Calculated properties

ZrNbN2 [Amm2] | PBE | density of electronic states g(E) within roughly 0.4 eV on either side of the Fermi level 0.380 states/eV per atom
Co₇Ge₂Si₂ [P3m1, No. 156] | LDA | density of electronic states g(E) within roughly 0.4 eV on either side of the Fermi level 1.073 states/eV per atom | spin polarisation in the vicinity of the Fermi level -11.74 % | largest on-site spin moment 0.487 μ_B
Ti3Ge2Si [P63/mmc] | AM05 | density of electronic states g(E) within roughly 0.4 eV on either side of the Fermi level 0.391 states/eV per atom
Al₆NiCu₂Ru₃ [Cmmm, No. 65], -3.6% strain along the [010] axis, no transverse cell relaxation | PBEsol | density of electronic states g(E) within roughly 0.4 eV on either side of the Fermi level 0.308 states/eV per atom | energy difference ΔE with respect to the unstrained lattice 19.24 meV per atom | axial stress under uniaxial loading (tensile positive) -13.64 GPa
IrBi3 [Im-3] | SCAN | density of electronic states g(E) within roughly 0.4 eV on either side of the Fermi level 0.346 states/eV per atom
Cu2SbI [P3m1] | PBE+D3(BJ) | density of electronic states g(E) within roughly 0.4 eV on either side of the Fermi level 0.302 states/eV per atom
CrMo₅W₂N₈ [Pm, No. 6], -1% strain applied along the [010] axis | PBEsol | density of electronic states g(E) within roughly 0.4 eV on either side of the Fermi level 0.433 states/eV per atom | energy difference ΔE with respect to the unstrained lattice 1.706 meV per atom | axial stress under uniaxial loading (tensile positive) -5.735 GPa
SnPt2Sb2Te6 [R3m], -2% biaxial strain in the (0001) plane | rev-vdW-DF2 | density of electronic states g(E) within roughly 0.4 eV on either side of the Fermi level 0.489 states/eV per atom | energy difference ΔE with respect to the unstrained lattice 2.864 meV per atom | mean biaxial stress (tension positive) -0.982 GPa
Cr₄NiMgO₈ [F4̄3m, No. 216], ε_biax = +3.6% in the (111) plane | PBEsol (remark: doubtful) | density of electronic states g(E) within roughly 0.4 eV on either side of the Fermi level 0.571 states/eV per atom | spin polarisation in the vicinity of the Fermi level 13.00 %
ordered Mo₀.₅W₀.₅N [P3m1, No. 156] | PBE | density of electronic states g(E) within roughly 0.4 eV on either side of the Fermi level 0.459 states/eV per atom
Al3B3N4Sb2 [P3m1] | LDA (remark: doubtful) | density of electronic states g(E) within roughly 0.4 eV on either side of the Fermi level 0.171 states/eV per atom
Pb₃P₂As₄Cl₄ [P3m1, No. 156], pressurized to 4 GPa | LDA (remark: doubtful) | density of electronic states g(E) within roughly 0.4 eV on either side of the Fermi level 0.198 states/eV per atom
Ti₅HfN₆ [P2/m, No. 10] | PBEsol | density of electronic states g(E) within roughly 0.4 eV on either side of the Fermi level 0.392 states/eV per atom
W₃NbS₇Se [P3m1, No. 156], -1% strain applied along the [11̄00] axis | PBE+D3(BJ) | density of electronic states g(E) within roughly 0.4 eV on either side of the Fermi level 0.191 states/eV per atom | energy difference ΔE with respect to the unstrained lattice 1.331 meV per atom | axial stress under uniaxial loading (tensile positive) -2.208 GPa
W₃NbSe₅Te₃ [Cm, No. 8], ε_biax = +3% in the (100) plane | rev-vdW-DF2 (remark: doubtful) | density of electronic states g(E) within roughly 0.4 eV on either side of the Fermi level 0.295 states/eV per atom
Al₅BN₃P₃ [Cm, No. 8], pressurized to 6 GPa | PBE | density of electronic states g(E) within roughly 0.4 eV on either side of the Fermi level 0.083 states/eV per atom
Al₇NiPt₂Ru₄ [P4mm, No. 99], +1.2% strain applied along the [110] axis | PBEsol | density of electronic states g(E) within roughly 0.4 eV on either side of the Fermi level 0.449 states/eV per atom | energy difference ΔE with respect to the unstrained lattice 1.713 meV per atom | axial stress under uniaxial loading (tensile positive) 3.468 GPa
Si3Sb4 [P63] | LAK | density of electronic states g(E) within roughly 0.4 eV on either side of the Fermi level 0.142 states/eV per atom
Mo3ReS6Se2 [Cm], -1.5% biaxial strain in the (100) plane | PBE+D3(BJ) | density of electronic states g(E) within roughly 0.4 eV on either side of the Fermi level 0.222 states/eV per atom | energy difference ΔE with respect to the unstrained lattice 5.829 meV per atom | mean biaxial stress (tension positive) -3.513 GPa
InB₂Sb₃ [P6̄m2, No. 187] | LAK | density of electronic states g(E) within roughly 0.4 eV on either side of the Fermi level 0.312 states/eV per atom
NbTaVC₃ [P3̄m1, No. 164], P3̄m1 atomic arrangement with 33% mixed pairs | PBEsol | density of electronic states g(E) within roughly 0.4 eV on either side of the Fermi level 0.405 states/eV per atom | energy relative to the P3m1 ordering -0.839 meV per atom
ordered WS₀.₇₅Te₁.₂₅ [Pm, No. 6] | r2SCAN+D3(BJ) | density of electronic states g(E) within roughly 0.4 eV on either side of the Fermi level 0.229 states/eV per atom
pyrite-type nickel disulphide, ε_biax = +2% in the (001) plane | PBEsol | density of electronic states g(E) within roughly 0.4 eV on either side of the Fermi level 0.700 states/eV per atom | energy difference ΔE with respect to the unstrained lattice 5.897 meV per atom | mean biaxial stress (tension positive) 3.416 GPa
HfZrN2 [Pmmn] | PBEsol | density of electronic states g(E) within roughly 0.4 eV on either side of the Fermi level 0.253 states/eV per atom | energy relative to the P6̄m2 ordering -1.278 meV per atom